Simulation summary

Compound & System & Functional & Remark & Result \\
\hline
Pd3P/6H-SiC (0001) Schottky contact & - & r²SCAN with HSE06 band edges & this method failed its lab check & electron barrier 1.25 eV; hole barrier 1.66 eV \\
Si2N2O (010) contacted by V2C (010) & - & r²SCAN+rVV10 with HSE06 band edges & this method failed a lab check: a barrier's change between two metals on one substrate & electron barrier 3.08 eV; hole barrier 3.57 eV \\
ZrO2 (001) (baddeleyite structure)–Sb (0001) interface & - & r²SCAN+rVV10 with HSE06 band edges & - & electron barrier 1.53 eV \\
Be0.9Si0.1O1.1/Si heterojunction & - & r²SCAN with hybrid band edges & a learned potential made the glass; this method failed its lab check & electron barrier 2.328 eV; hole barrier 5.038 eV \\
Pnma TiB(001) on R-3m Tl2O(0001) & - & r²SCAN+rVV10 with HSE06 band edges & this method failed a lab check: a barrier's change between two metals on one substrate & electron barrier -0.28 eV; hole barrier 1.24 eV \\
LaPO4 (010) (monazite type)–TiN (001) interface & - & r²SCAN+rVV10 with HSE06 band edges & - & electron barrier 2.33 eV \\
Sb in place of Si at the interface of NiSi2(001) on Si(001) & 1.69×10¹⁴ per cm² & r2SCAN meta-GGA & the Fermi level reaches a band edge; an idealized interface; this method failed its lab check & electron barrier -0.04 eV; hole barrier 0.82 eV \\
Hf-terminated SrHfO3 (101) (orthorhombic perovskite type)–V (110) interface & - & r²SCAN+rVV10 with HSE06 band edges & - & electron barrier 1.66 eV \\
Fm-3m Ag(110) on R3c BiFeO3(11-20) & - & r²SCAN+rVV10 with HSE06 band edges & this method failed a lab check: a barrier's change between two metals on one substrate & electron barrier 0.99 eV; hole barrier 2.39 eV \\
amorphous Ta0.7Lu0.3O2.2 on SiGe & - & r²SCAN with hybrid band edges & a learned potential made the glass; this method failed its lab check & electron barrier 1.178 eV; hole barrier 3.538 eV \\
Tl on In2AsP(110) & - & r²SCAN with HSE06 band edges & this method failed a lab check: a barrier's change between two contacts on one III–V crystal; this method failed a lab check: a barrier's change between two nitrides or other such compounds on Si or Ge & electron barrier 0.05 eV; hole barrier 0.70 eV \\
WGe2/AlGaN2 (0001) Schottky contact & - & r²SCAN with HSE06 band edges & this method failed its lab check & electron barrier 1.46 eV; hole barrier 2.73 eV \\